DFT results

C1 N2 Nb1 Ta1 V1 (Amm2), +3% (010) biaxial strain | PET-OMat-S (machine-learned potential) | cell volume per atom: 11.4 Å³ per atom
As1 B4 N3 (Imm2) | PBE+D3(BJ) | cell volume per atom: 10.8 Å³ per atom
As4 Ge3 (P6_3/m) | GGA-PBE | cell volume per atom: 27.9 Å³ per atom
Mo1 S4 Ta1 (P-6m2) | rSCAN | mean density of states in a window of roughly ±0.2 eV centred on E_F: 0.375 states/eV per atom
calcite-type GaBO3 (R-3c) | mBJ (remark: doubtful) | orientationally averaged effective hole mass (harmonic average): 2.246 m₀
PdNiTe2Se2 (P2/m) | PET-OMat-S (machine-learned potential) | B_0: 50 GPa
Ag5AuSn2 (Pm) | PET-OMat-S (machine-learned potential) | lowest optical-branch frequency at the BZ center (negative for an imaginary mode): 44.87 1/cm
Ga2MoO6 (P42/mnm) | HSE | calculated minimum direct band gap: 1.956 eV
Nb1 Te6 Zr2 (C2/m) | GGA-PBEsol | enthalpy of formation: -0.73 eV atom⁻¹
C15 TaV2 | MACE-MPA-0 (machine-learned potential) | enthalpy of formation: -0.13 eV atom⁻¹
As2 Ga1 In1 (P3m1), -1% (10-10) biaxial strain | GGA-PBE | lowest optical-branch frequency at the BZ center (negative for an imaginary mode): 44.10 1/cm
B2 Co1 V1 (I-4m2), under 7.5 GPa | GGA-PBEsol | calculated bandgap: 0.00 eV
LuInGaAlO6 (Cm), +1.2% uniaxial strain along [010] | GGA-PBE (remark: doubtful) | orientationally averaged effective hole mass (harmonic average): 2.401 m₀
TaMoSe4 (P-6m2), +1.2% uniaxial strain along [1-100] | PBE+D3(BJ) | cell volume per atom: 20.7 Å³ per atom
wurtzite AlP | HSE | calculated bandgap: 2.67 eV; vs experiment: AlP (zincblende, F-43m): band gap 2.45 eV (298 K, indirect)
ZrMo2O8 (P-3m1), +0.75% biaxial strain in the (0001) plane | PBE+D3(BJ) (remark: without LO-TO splitting) | ω_max(Γ): 980 1/cm